Computed values

We ran HSE06 on r2SCAN geometries on an O atom (bonded to 3 In and 1 Ga; 3.72 Å from the defect) at interstitial H (charge -1; as a hydroxyl; nearest metals In at 2.4 Å, Zn at 2.5 Å, Ga at 2.6 Å, Zn at 2.9 Å and In at 3.0 Å) in amorphous InGaZnO₄ (remark: such values missed their lab check; a learned potential made the glass; the structure isn't a minimum in HSE06; it may ionize in a larger cell; metals trap two of the electrons, and in HSE06 such forms are almost never as stable as charge +1) and found that its NQCC C_Q for ¹⁷O is -4.35 MHz.